Rh3Ni (Pm-3m), Pt substituting for Ni, 1 in 8 by r2SCAN → density of electronic states g(E) within roughly 0.4 eV on either side of the Fermi level 1.123 states/eV per atom, spin polarisation of the electronic states near the Fermi level -17.58 %, largest atomic spin magnetic moment 1.029 μB
cubic perovskite BaNbO3 (Pm-3m), Mn substituting for Nb, 25% Mn by r2SCAN → density of electronic states g(E) within roughly 0.4 eV on either side of the Fermi level 0.202 states/eV per atom, spin polarisation of the electronic states near the Fermi level -51.31 %, net spin magnetisation per cell 4 μB, largest atomic spin magnetic moment 4.299 μB
hollandite-type KCr4O8, neutral N_i center, 26-atom cell by HSE06 → density of electronic states g(E) within roughly 0.4 eV on either side of the Fermi level 0.025 states/eV per atom, spin polarisation of the electronic states near the Fermi level 98.93 %, net spin magnetisation per cell 17 μB, largest atomic spin magnetic moment 2.272 μB
trigonal Mg3IrCu2 (P-3m1), neutral V_Ir center, 48-atom cell, from the pure elements by HSE06 (remark: doubtful: it includes the strain energy of another functional's geometry) → defect formation energy 0.9 eV
tetragonal GaGe2Bi (I-42d), (110) facet, 6.4 Å film by PBEsol → work function φ 4.4 eV
Pd9Au2Ag (P4/mmm), In substituting for Au, 25% In by r2SCAN → cell length a 3.961 Å, c lattice constant 11.90 Å, average distance from the impurity site to the 12 nearest atoms 2.803 Å, atomic volume change ΔΩ/Ω0 0.333 %
IrCoGe4 (P4/mmm), In substituting for Ir, 1 in 4 by PBEsol → substitution energy 1.9 eV
CoPtNi2 (P4mm) by r2SCAN → net magnetization 0.9 μB/atom
RbCrSe2 (R-3m) by r2SCAN → net magnetization 0.8 μB/atom
tetragonal Nb3IrPt2 (P4/mmm) by PBEsol (remark: without LO-TO splitting) → maximum zone-center phonon frequency (no LO-TO splitting) 231 cm⁻¹
tetragonal Pt5Pd (P4/mmm) by r2SCAN → formation enthalpy 0.0 eV atom⁻¹
orthorhombic Zr4CuC2 (Cmcm), neutral Cu_Zr center (next to 3 C), 28-atom cell by HSE06 → density of electronic states g(E) within roughly 0.4 eV on either side of the Fermi level 0.473 states/eV per atom